LDA predicts that the (11-20) surface of CuZnSe2 in R3m (7.8 Å film) (remark: doubtful: it includes the strain energy of another functional's geometry) has a surface energy of 0.59 J/m2. MEAM (force field) predicts that bcc iron(001) (7.1-Å-thick slab) has a surface energy of 2.51 J/m2. When Fe (Im-3m) is measured, the mean surface energy is 1.95 J/m² (in ultra high vacuum or helium). PET-MAD-S 1.6 (machine-learned potential) gives orthorhombic N2TiW2Zr(010) in Amm2, no. 38 (3.5-Å-thick slab) a surface energy of 2.66 J/m2. PET-OMat-S+D3(BJ) (machine-learned potential) gives the (001) facet of cubic SnS2 (tin disulfide) in Fd-3m, no. 227 (10.6-Å-thick slab) a surface energy of 0.53 J/m2. PBE gives the (100) surface of NbTi in Cmmm (6.4 Å film) (remark: doubtful: it includes the strain energy of another functional's geometry) a surface energy of 1.96 J/m2. LDA predicts that hexagonal GeMnPd(10-10) in P-62m, no. 189 (16.0-Å-thick slab) has a surface energy of 1.80 J/m2. PBEsol predicts that the (10-10) surface of HgS in P63mc (7.2 Å film) has a surface energy of 0.30 J/m2. PET-OMat-S (machine-learned potential) predicts that trigonal AlAs3GaIn(11-20) in P3m1, no. 156 (8.2-Å-thick slab) has a surface energy of 0.52 J/m2. EAM (force field) predicts that rhombohedral MoW4(0001) in R-3m, no. 166 (4.5-Å-thick slab) has a surface energy of 3.36 J/m2. PBE gives fcc silver(111) (7.2-Å-thick slab) a surface energy of 0.79 J/m2. In the lab, Ag (Fm-3m) shows a mean surface energy of 1.14 J/m² (crystal-vapour). PET-OMat-S (machine-learned potential) gives the (001) facet of thenardite (sodium sulphate) (15.4-Å-thick slab) a surface energy of 0.31 J/m2. LDA predicts that anti-CdI2-type dititanium oxide(11-20) (4.5-Å-thick slab) (remark: doubtful: it includes the strain energy of another functional's geometry) has a surface energy of 2.40 J/m2. SevenNet-0 (machine-learned potential) predicts that zinc blende cadmium oxide(110) (10.8-Å-thick slab) has a surface energy of 0.66 J/m2. When CdO (Fm-3m) is measured, the mean surface energy is 0.5 J/m² (rough surface enthalpy from heat of dissolution of powder, heat of solution calorimetry). PBEsol gives tetragonal BaGeMg(100) in P4/nmm, no. 129 (11.6-Å-thick slab) a surface energy of 0.84 J/m2. PET-OMat-S (machine-learned potential) predicts that cubic AsBaPt(001) (10.2-Å-thick slab) has a surface energy of 0.57 J/m2. LDA predicts that hexagonal CoFe(11-20) in P-6m2, no. 187 (6.1-Å-thick slab) (remark: doubtful: it includes the strain energy of another functional's geometry) has a surface energy of 4.03 J/m2.